DFT results

When Lu2B (Fm-3m) is calculated with PBEsol+U, the minimum optical phonon frequency ω_min at the Γ point (imaginary modes negative) is 131.3 cm-1.
When h-BN (P63/mmc) (at 8 GPa) is calculated with r2SCAN0 (remark: doubtful: the step to a band edge, which was taken from another method's bands, may not hold here), the theoretical E_gap is 6.54 eV. In the lab, BN (h-BN, P63/mmc) at ambient pressure shows a band gap of 6.1 eV.